Computed values

| crystal | space group | theory | real permittivity ε′ at 633 nm | optical dielectric constant (imaginary part, 633 nm) |
|---|---|---|---|---|
| Ca₂NiGe | R3m | r2SCAN+rVV10 | -4.0 | 7.5 |
| Y₃SnSe₂ | Immm | r2SCAN+rVV10 | 6.2 | 8.7 |
| BaSrPtGa | R3m | r2SCAN+rVV10 | -5.7 | 7.3 |
| La₂Ir | Pnma | r2SCAN meta-GGA | -4.5 | 12 |
| LaGaBi₂ | P4/mmm | r2SCAN+rVV10 | -12 | 20 |
| Nb₆MoRu | Pm3̄ | r2SCAN meta-GGA | -4.7 | 41 |
| Nb₄CoGa | P4/mcc | r2SCAN meta-GGA | -0.77 | 32 |
| La2Pd3Al9 | Cmcm | r2SCAN meta-GGA | 3.9 | 28 |